Computed values

| Crystal | Symmetry | System | Functional | Result |
|---|---|---|---|---|
| cubic LiC | Fm3̄m | - | PBEsol+D3(BJ) | electronic density of states near the Fermi level (within about 0.2 eV) 0.559 states/eV per atom; average vF 5.540 10⁵ m/s |
| half-Heusler LuPtBi | - | - | LAK | lowest zone-center optical phonon frequency (negative if imaginary) 108.0 cm^-1 |
| tetragonal CuNi₃ | I4/mmm | under 6 GPa | DFT (PBEsol) | a 3.466 Å; cell length c 6.897 Å; ρ 9.605 g cm⁻³; average distance from each atom to its closest neighbor 2.445 Å; average Cu-site bond length (12 nearest neighbors) 2.447 Å |
| trigonal Na₁₄MnCoO₉ | P3 | - | PBE+U | E_f -1.5 eV/atom |